Formula; System; Theory; Remark; Result
non-crystalline In–Ga–Zn oxide with [In]:[Ga]:[Zn] = 2:1:3; "O atom (bonded to 2 In, 1 Ga and 2 Zn; 3.07 Å from the defect) at an O vacancy (charge +2; the missing O was bonded to 2 In and 1 Zn; nearest metals In at 2.3 Å, In at 2.5 Å, Zn at 2.8 Å, Ga at 2.9 Å and Ga at 3.0 Å)"; HSE06 on r2SCAN geometries; "such values missed their lab check; a learned potential made the glass; the sign means little, as η is near 1"; electric quadrupole coupling constant C_Q of the O-17 nucleus 3.41 MHz
amorphous oxide of In and Zn in the atomic ratio 1:3; "O atom (bonded to 2 In and 2 Zn; 3.34 Å from the defect) at interstitial H (charge +1; as a hydroxyl; nearest metals Zn at 2.4 Å, In at 2.5 Å, Zn at 2.5 Å, In at 2.6 Å and Zn at 3.0 Å)"; r2SCAN meta-GGA; "such values missed their lab check; a learned potential made the glass"; "electric quadrupole coupling constant C_Q of the O-17 nucleus 1.23 MHz; electric-field-gradient (EFG) asymmetry η 0.72"
amorphous In-Ga-Zn oxide (In:Ga:Zn = 3:1:1); O atom (bonded to 2 In, 1 Ga and 1 Zn at 1.85 to 2.64 Å), defect-free, quenched sample 7; r2SCAN meta-GGA; "such values missed their lab check; a learned potential made the glass"; "electric quadrupole coupling constant C_Q of the O-17 nucleus 3.75 MHz; electric-field-gradient (EFG) asymmetry η 0.77"
amorphous oxide of In and Ga in the atomic ratio 2:1; "O atom (bonded to 3 In; 3.85 Å from the defect) at an O vacancy (charge +2; the missing O was bonded to 3 In; nearest metals In at 1.8 Å, In at 2.1 Å, In at 2.5 Å, In at 3.3 Å and Ga at 3.3 Å)"; HSE06 on r2SCAN geometries; "such values missed their lab check; a learned potential made the glass; includes a lasting rearrangement of the glass"; electric quadrupole coupling constant C_Q of the O-17 nucleus 6.10 MHz
In₂O₃ in the amorphous phase; "O atom (bonded to 4 In; 3.84 Å from the defect) at interstitial H (charge -1; as a hydroxyl; nearest metals In at 2.5 Å, In at 2.6 Å, In at 2.8 Å, In at 2.9 Å and In at 3.0 Å)"; r2SCAN meta-GGA; "such values missed their lab check; a learned potential made the glass; it may ionize in a larger cell; metals trap two of the electrons, and in HSE06 such forms are almost never as stable as charge +1; includes a lasting rearrangement of the glass"; "electric quadrupole coupling constant C_Q of the O-17 nucleus -1.71 MHz; electric-field-gradient (EFG) asymmetry η 0.47"
amorphous oxide of In and Ga in the atomic ratio 3:1; "O atom (bonded to 4 In; 3.13 Å from the defect) at interstitial H (charge -1; as H on metal; nearest metals In at 1.8 Å, In at 1.9 Å, In at 2.9 Å, In at 3.2 Å and In at 3.3 Å)"; LAK on r2SCAN geometries; "such values missed their lab check; a learned potential made the glass; usually not the lowest form at this charge"; electric quadrupole coupling constant C_Q of the O-17 nucleus 2.90 MHz
amorphous oxide of In and Ga in the atomic ratio 1:1; O atom (bonded to 3 In and 1 Ga at 1.86 to 2.29 Å), defect-free, quenched sample 8; HSE06 on r2SCAN geometries; "such values missed their lab check; a learned potential made the glass"; electric quadrupole coupling constant C_Q of the O-17 nucleus -2.04 MHz
non-crystalline In–Ga–Zn oxide with [In]:[Ga]:[Zn] = 1:1:2; "O atom (bonded to 1 Ga and 3 Zn; 3.00 Å from the defect) at an O vacancy holding one H (charge -1; as H on metal; the missing O was bonded to 1 In, 1 Ga and 2 Zn; nearest metals In at 2.0 Å, Zn at 2.0 Å, Zn at 2.1 Å, Ga at 2.2 Å and Zn at 3.4 Å)"; r2SCAN meta-GGA; "such values missed their lab check; a learned potential made the glass; metals trap two of the electrons, and in HSE06 such forms are almost never as stable as charge +1"; "electric quadrupole coupling constant C_Q of the O-17 nucleus 3.40 MHz; electric-field-gradient (EFG) asymmetry η 0.59"
non-crystalline In–Ga–Zn oxide with [In]:[Ga]:[Zn] = 2:3:1; O atom (bonded to 2 Ga and 1 Zn at 1.81 to 2.04 Å), defect-free, quenched sample 4; r2SCAN meta-GGA; "such values missed their lab check; a learned potential made the glass"; "electric quadrupole coupling constant C_Q of the O-17 nucleus 4.40 MHz; electric-field-gradient (EFG) asymmetry η 0.21"
amorphous oxide of In and Zn in the atomic ratio 1:5; "O atom (bonded to 2 In and 2 Zn; 2.95 Å from the defect) at an O vacancy holding one H (charge +1; as H on metal; the missing O was bonded to 2 In and 2 Zn; nearest metals Zn at 2.0 Å, Zn at 2.0 Å, In at 2.2 Å, In at 2.9 Å and Zn at 3.2 Å)"; LAK on r2SCAN geometries; "such values missed their lab check; a learned potential made the glass; the sign means little, as η is near 1"; electric quadrupole coupling constant C_Q of the O-17 nucleus -2.41 MHz
non-crystalline In–Ga–Zn oxide with [In]:[Ga]:[Zn] = 2:1:1; O atom (bonded to 1 In and 3 Zn at 1.89 to 2.25 Å), defect-free, quenched sample 8; HSE06 on r2SCAN geometries; "such values missed their lab check; a learned potential made the glass"; electric quadrupole coupling constant C_Q of the O-17 nucleus 1.48 MHz
amorphous In-Zn oxide (In:Zn = 2:1); "O atom (bonded to 2 In and 2 Zn; 3.47 Å from the defect) at interstitial H (charge -1; as a hydroxyl; nearest metals In at 2.2 Å, In at 2.5 Å, Zn at 2.5 Å, In at 2.9 Å and Zn at 3.2 Å)"; r2SCAN meta-GGA; "such values missed their lab check; a learned potential made the glass; it may ionize in a larger cell; metals trap two of the electrons, and in HSE06 such forms are almost never as stable as charge +1; the sign means little, as η is near 1"; "electric quadrupole coupling constant C_Q of the O-17 nucleus 2.86 MHz; electric-field-gradient (EFG) asymmetry η 0.92"
non-crystalline In–Ga–Zn oxide with [In]:[Ga]:[Zn] = 3:2:1; "O atom (bonded to 3 In and 1 Ga; 2.95 Å from the defect) at an O vacancy holding two H (charge 0; as two H on metals; the missing O was bonded to 2 In and 1 Ga; nearest metals Ga at 2.0 Å, In at 2.0 Å, In at 2.2 Å, Ga at 3.2 Å and Ga at 3.4 Å)"; HSE06 on r2SCAN geometries; "such values missed their lab check; a learned potential made the glass"; electric quadrupole coupling constant C_Q of the O-17 nucleus 3.64 MHz
amorphous Ga-Zn oxide (Ga:Zn = 5:1); "O atom (bonded to 3 Ga; 3.01 Å from the defect) at an O vacancy (charge 0; the missing O was bonded to 2 Ga and 1 Zn; nearest metals Ga at 1.6 Å, Ga at 1.6 Å, Zn at 2.3 Å, Ga at 2.9 Å and Ga at 3.2 Å)"; HSE06 on r2SCAN geometries; "such values missed their lab check; a learned potential made the glass"; electric quadrupole coupling constant C_Q of the O-17 nucleus 5.59 MHz
amorphous oxide of In and Ga in the atomic ratio 1:2; "O atom (bonded to 1 In and 2 Ga; to 2 In and 2 Ga without the defect; 3.73 Å from the defect) at an O vacancy (charge +2; the missing O was bonded to 3 In and 1 Ga; nearest metals In at 2.3 Å, In at 2.3 Å, Ga at 2.5 Å, In at 2.9 Å and Ga at 3.6 Å)"; r2SCAN meta-GGA; "such values missed their lab check; a learned potential made the glass; includes a lasting rearrangement of the glass"; "electric quadrupole coupling constant C_Q of the O-17 nucleus 5.84 MHz; electric-field-gradient (EFG) asymmetry η 0.21"
amorphous In-Zn oxide (In:Zn = 5:1); O atom (bonded to 4 In at 2.08 to 2.27 Å), defect-free, quenched sample 3; HSE06 on r2SCAN geometries; "such values missed their lab check; a learned potential made the glass"; electric quadrupole coupling constant C_Q of the O-17 nucleus -2.62 MHz
amorphous In-Ga-Zn oxide (In:Ga:Zn = 1:2:1); "O atom (bonded to 1 In and 2 Ga; 3.37 Å from the defect) at interstitial H (charge -1; as H on metal; nearest metals Zn at 1.6 Å, Ga at 1.8 Å, Ga at 2.6 Å, Ga at 3.2 Å and In at 3.2 Å)"; HSE06 on r2SCAN geometries; "such values missed their lab check; a learned potential made the glass; usually not the lowest form at this charge; includes a lasting rearrangement of the glass"; electric quadrupole coupling constant C_Q of the O-17 nucleus -4.47 MHz
non-crystalline In–Ga–Zn oxide with [In]:[Ga]:[Zn] = 5:1:6; "O atom (bonded to 1 Ga and 3 Zn; 2.48 Å from the defect) at interstitial H (charge -1; as H on metal; nearest metals Zn at 1.6 Å, Zn at 1.9 Å, In at 2.0 Å, Zn at 2.2 Å and In at 3.4 Å)"; HSE06 on r2SCAN geometries; "such values missed their lab check; a learned potential made the glass; usually not the lowest form at this charge; the sign means little, as η is near 1"; electric quadrupole coupling constant C_Q of the O-17 nucleus 2.62 MHz
amorphous InGaZnO₄ quenched at 270 K/ps; "O atom (bonded to 1 Ga and 3 Zn; 2.98 Å from the defect) at interstitial H (charge -1; as a hydroxyl; nearest metals Zn at 2.3 Å, Zn at 2.4 Å, In at 3.0 Å, Ga at 3.0 Å and In at 3.0 Å)"; LAK on r2SCAN geometries; "such values missed their lab check; a learned potential made the glass; metals trap two of the electrons, and in HSE06 such forms are almost never as stable as charge +1"; electric quadrupole coupling constant C_Q of the O-17 nucleus 1.84 MHz
Ga₂O₃ in the amorphous phase; O atom (bonded to 3 Ga at 1.82 to 2.00 Å) (the highest in coupling of 3 such), defect-free, quenched sample 8; HSE06 on r2SCAN geometries; "such values missed their lab check; a learned potential made the glass"; electric quadrupole coupling constant C_Q of the O-17 nucleus 5.56 MHz
non-crystalline In–Ga–Zn oxide with [In]:[Ga]:[Zn] = 5:1:3; O atom (bonded to 3 In and 1 Ga at 2.13 to 2.29 Å), defect-free, quenched sample 6; r2SCAN meta-GGA; "such values missed their lab check; a learned potential made the glass"; "electric quadrupole coupling constant C_Q of the O-17 nucleus 3.06 MHz; electric-field-gradient (EFG) asymmetry η 0.62"
non-crystalline In–Ga–Zn oxide with [In]:[Ga]:[Zn] = 4:1:1; "O atom (bonded to 3 In and 1 Zn; 3.73 Å from the defect) at interstitial H (charge -1; as a hydroxyl; nearest metals Ga at 2.5 Å, Ga at 2.5 Å, In at 2.6 Å, In at 2.7 Å and In at 2.8 Å)"; HSE06 on r2SCAN geometries; "such values missed their lab check; a learned potential made the glass; the structure isn't a minimum in HSE06; metals trap two of the electrons, and in HSE06 such forms are almost never as stable as charge +1"; electric quadrupole coupling constant C_Q of the O-17 nucleus 1.76 MHz
amorphous oxide of In and Zn in the atomic ratio 1:1; "O atom (bonded to 1 In and 2 Zn; 3.56 Å from the defect) at an O vacancy (charge +2; the missing O was bonded to 1 In and 2 Zn; nearest metals Zn at 2.0 Å, In at 2.1 Å, Zn at 2.4 Å, Zn at 3.4 Å and Zn at 3.4 Å)"; r2SCAN meta-GGA; "such values missed their lab check; a learned potential made the glass; includes a lasting rearrangement of the glass"; "electric quadrupole coupling constant C_Q of the O-17 nucleus 4.78 MHz; electric-field-gradient (EFG) asymmetry η 0.15"
amorphous Ga-Zn oxide (Ga:Zn = 2:1); "O atom (bonded to 2 Ga and 1 Zn; 3.62 Å from the defect) at an O vacancy (charge 0; the missing O was bonded to 2 Ga and 1 Zn; nearest metals Ga at 1.5 Å, Ga at 1.6 Å, Zn at 2.4 Å, Zn at 3.1 Å and Ga at 3.2 Å)"; LAK on r2SCAN geometries; "such values missed their lab check; a learned potential made the glass"; electric quadrupole coupling constant C_Q of the O-17 nucleus 5.52 MHz
amorphous In-Ga-Zn oxide (In:Ga:Zn = 1:4:1); O atom (bonded to 1 In, 2 Ga and 1 Zn at 1.84 to 2.34 Å), defect-free, quenched sample 5; r2SCAN meta-GGA; "such values missed their lab check; a learned potential made the glass"; "electric quadrupole coupling constant C_Q of the O-17 nucleus -2.56 MHz; electric-field-gradient (EFG) asymmetry η 0.74"
amorphous In-Zn oxide (In:Zn = 1:2); "O atom (bonded to 3 In and 1 Zn; 3.31 Å from the defect) at interstitial H (charge -1; as H on metal; nearest metals In at 1.9 Å, In at 2.0 Å, Zn at 2.8 Å, In at 2.9 Å and Zn at 3.1 Å)"; LAK on r2SCAN geometries; "such values missed their lab check; a learned potential made the glass; usually not the lowest form at this charge"; electric quadrupole coupling constant C_Q of the O-17 nucleus 2.00 MHz
non-crystalline In–Ga–Zn oxide with [In]:[Ga]:[Zn] = 1:1:4; "O atom (bonded to 1 In, 1 Ga and 2 Zn; 2.80 Å from the defect) at an O vacancy holding one H (charge -1; as H on metal; the missing O was bonded to 1 Ga and 2 Zn; nearest metals Ga at 1.6 Å, Zn at 1.7 Å, Zn at 2.3 Å, Zn at 3.1 Å and Zn at 3.2 Å)"; HSE06 on r2SCAN geometries; "such values missed their lab check; a learned potential made the glass; metals trap two of the electrons, and in HSE06 such forms are almost never as stable as charge +1; the sign means little, as η is near 1"; electric quadrupole coupling constant C_Q of the O-17 nucleus 2.80 MHz
non-crystalline In–Ga–Zn oxide with [In]:[Ga]:[Zn] = 10:1:1; "O atom (bonded to 2 In, 1 Ga and 1 Zn; 3.57 Å from the defect) at an O vacancy holding two H (charge +2; as one H on metal and a hydroxyl; the missing O was bonded to 2 In and 1 Ga; nearest metals Ga at 1.8 Å, In at 2.0 Å, In at 2.3 Å, In at 3.2 Å and In at 3.5 Å)"; HSE06 on r2SCAN geometries; "such values missed their lab check; a learned potential made the glass"; electric quadrupole coupling constant C_Q of the O-17 nucleus 3.49 MHz
non-crystalline In–Ga–Zn oxide with [In]:[Ga]:[Zn] = 1:3:6; "O atom (bonded to 1 Ga and 3 Zn; 2.94 Å from the defect) at an O vacancy holding two H (charge 0; as two H on metals; the missing O was bonded to 4 Zn; nearest metals Zn at 1.8 Å, Zn at 2.1 Å, Zn at 2.4 Å, Zn at 2.8 Å and Ga at 3.4 Å)"; r2SCAN meta-GGA; "such values missed their lab check; a learned potential made the glass; the sign means little, as η is near 1"; "electric quadrupole coupling constant C_Q of the O-17 nucleus -2.09 MHz; electric-field-gradient (EFG) asymmetry η 0.93"
non-crystalline In–Ga–Zn oxide with [In]:[Ga]:[Zn] = 3:1:2; "O atom (bonded to 1 In, 1 Ga and 2 Zn; 2.49 Å from the defect) at an O vacancy holding one H (charge -1; as H on metal; the missing O was bonded to 3 In; nearest metals In at 1.9 Å, In at 2.2 Å, In at 2.2 Å, Zn at 3.5 Å and Zn at 3.5 Å)"; LAK on r2SCAN geometries; "such values missed their lab check; a learned potential made the glass; it may ionize in a larger cell; metals trap two of the electrons, and in HSE06 such forms are almost never as stable as charge +1; includes a lasting rearrangement of the glass"; electric quadrupole coupling constant C_Q of the O-17 nucleus 4.03 MHz
amorphous oxide of Ga and Zn in the atomic ratio 1:1; "O atom (bonded to 1 Ga and 2 Zn; 3.03 Å from the defect) at an O vacancy (charge 0; the missing O was bonded to 2 Ga and 1 Zn; nearest metals Ga at 1.5 Å, Ga at 1.6 Å, Zn at 2.3 Å, Zn at 3.3 Å and Ga at 3.6 Å)"; r2SCAN meta-GGA; "such values missed their lab check; a learned potential made the glass"; "electric quadrupole coupling constant C_Q of the O-17 nucleus 5.86 MHz; electric-field-gradient (EFG) asymmetry η 0.60"
amorphous oxide of In and Ga in the atomic ratio 1:5; "O atom (neighbours Ga at 1.90 Å (which has 4 O), Ga at 1.93 Å (4 O), Ga at 1.97 Å (4 O); 1.5 Å from the defect) at an O vacancy (charge +2; the missing O was bonded to 3 Ga; nearest metals Ga at 1.4 Å, Ga at 2.2 Å, Ga at 2.4 Å, Ga at 3.4 Å and Ga at 3.5 Å)"; r2SCAN meta-GGA; "such values missed their lab check; a learned potential made the glass; the structure isn't a minimum in HSE06; includes a lasting rearrangement of the glass"; "electric quadrupole coupling constant C_Q of the O-17 nucleus 4.82 MHz; electric-field-gradient (EFG) asymmetry η 0.36"